First-principles data

compound & symmetry & method & atomic volume [Å³/atom] \\
\hline
hafnium titanium carbide (Hf₄TiC₅) & I4/m & DFT-PBEsol & 11.8 \\